Calculated properties

| compound | space group | method | ΔE_f [eV/atom] | expt. |
|---|---|---|---|---|
| Mn3K2O7 | P-1, no. 2 | r²SCAN | -2.05 | - |
| bcc Fe | - | r²SCAN | 0.00 | - |
| stannite Cu2CdSiTe4 | I-42m | r2SCAN+rVV10 | -0.20 | - |
| IrCaSi2 | Cmcm, no. 63 | r²SCAN | -0.80 | - |
| Ir2ScB2 | I4/mmm, no. 139 | r²SCAN | -0.77 | - |
| Co13Fe2 | I4/mmm, no. 139 | r²SCAN | -0.06 | - |
| Ni2N | P4/mmm, no. 123 | r²SCAN | 0.09 | - |
| TiNb3S6 | P6322 | r2SCAN+rVV10 | -1.49 | - |
| ZnGdGe | P63/mmc, no. 194 | r²SCAN | -0.74 | - |
| Fe2Er3Si3 | Cmcm, no. 63 | r²SCAN | -0.66 | - |
| ZnAg2SiTe4 | I-4, no. 82 | r2SCAN+rVV10 | -0.19 | - |
| CsBrO4 | I41/amd | r2SCAN+rVV10 | -0.49 | - |
| PdTe5 | P2/m | r²SCAN | -0.13 | - |
| BaS3 | P-421m, no. 113 | r2SCAN+rVV10 | -1.32 | - |
| Cu2Sc4O | I4/mmm, no. 139 | r²SCAN | -0.99 | - |
| HfMoSb4 | Cm | r2SCANh | -0.27 | - |
| ordered Sb2Te1.5Se1.5 | Cm, no. 8 | r²SCAN | -0.21 | - |
| SnPb3Te4 | P4/mmm, no. 123 | r2SCAN+rVV10 | -0.43 | - |
| Mn4O9P2 | P21/c, no. 14 | r2SCAN+U | -2.37 | - |
| CdSbAs | C2, no. 5 | r2SCAN+rVV10 | -0.07 | - |
| As2O3 | P21 | r2SCAN+rVV10 | -1.29 | As2O3 (phase not stated): formation enthalpy = -657.41 kJ/mol, or -1.3627 eV/atom |
| Y3TcO7 | Amm2 | r²SCAN | -3.19 | - |
| RhLi | P-6m2, no. 187 | GGA-PBEsol | -0.13 | - |
| YCs3F6 | I4/mmm, no. 139 | r²SCAN | -3.49 | - |